Computed values

r²SCAN+U predicts that MnV2O5 in Cmcm has an antiferromagnetic ordering temperature of 116 K, a magnetic transition temperature from mean-field theory (MFT) of 348 K and a Weiss temperature θW of 94 K.

r²SCAN+rVV10 gives SrMgCdBr6 in P-31c a n(Cd 4d) per atom summed over filled states of 10, a DOS-weighted average of E − E_VBM over occupied Cd 4d states of -6.89 eV, a n(Br 4p) per atom summed over filled states of 5.7 and a DOS-weighted average of E − E_VBM over occupied Br 4p states of -1.24 eV.